Task: estimate the r²SCAN+rVV10 result for R3m BaTiO3(11-20) on Cc Cu2SiSe3(010).
Answer: work of separation W_sep 1.46 J/m2, smallest cross-interface atomic separation 1.65 Å and interface dipole -1.11 eV

Task: estimate the r2SCAN result for Ba solute in hcp Co at 600 K.
Answer: grain-boundary segregation free energy ΔG_seg -1.233 eV, E_seg at the most stable site -1.059 eV and excess volume per solute atom 17.338 Å³